Computed values

When Zr2Co2Cu in P4/mbm is calculated with optB88-vdW, the D(E) averaged from about 0.2 eV below to about 0.2 eV above EF is 0.980 states/eV per atom.
We ran SOGGA on the (100) surface of Rh3Pt7 in C2/m (6.9 Å film) and found that its work function φ is 4.8 eV.